Simulation summary

- CoNiCu3, (11-20)-oriented film, ~7 Å thick, outermost Co replaced by Pt: BLYP magnetic moment per atom 0.29 Bohr magnetons per atom
- ordered W5Ge0.5Si2.5 [C2]: HSE06 hybrid DFT density of states within about 0.4 eV of the Fermi energy 0.446 states/eV per atom
- TlSe-type In0.5Ga0.5Te, Ta-on-In substitution, sublattice concentration 1/8: DFT (PBEsol) (remark: doubtful: the moment doesn't fit the electron count, so bands are partly filled on this k-mesh) calculated energy gap between occupied and unoccupied states 0.000 eV
- Ga6AlAs5Sb2 [R3m], Cd-on-Al substitution, sublattice concentration 1/4: DFT (PBEsol) (remark: doubtful: the moment doesn't fit the electron count, so bands are partly filled on this k-mesh) calculated energy gap between occupied and unoccupied states 0.000 eV